First-principles data

Calculations on BeO (beryllium oxide) (space group P6_3mc, No. 186) with DD-RSH-CAM yield a calculated electronic band gap of 11.69 eV. Experiment gives BeO (wurtzite, P63mc) a band gap of 10.63 eV (77 K, direct).
With r2SCAN, we obtain for CaB8O7N4 (space group P1, No. 1) a net magnetization of 0.00 μB/atom.
Calculations on TaO2F (tantalum dioxyfluoride) (space group Pmma, No. 51) with r2SCAN+rVV10 yield a calculated lowest direct bandgap of 3.30 eV. When TaO2F (Pm-3m) is measured, the optical gap is 4.1 eV (powder, diffuse reflectance).
With GW (G0W0 from r2SCAN), we obtain for HB3O5 (space group Pca2_1, No. 29) a calculated electronic band gap of 11.51 eV.
With HSE06, we obtain for murdochite (Cu6PbO8) a calculated lowest direct bandgap of 1.87 eV.
Calculations on Bi4PbIn4 (space group P3m1, No. 156) with r2SCAN yield a formation energy from the elements of -0.05 eV per atom.
Calculations on WPbBa2O6 (space group I4/m, No. 87) with r2SCAN yield a mean atomic volume of 16.1 Å3/atom.
Calculations on KNaSb2S4 (space group P1) with r2SCAN+rVV10 yield a net magnetization of 0.00 μB/atom.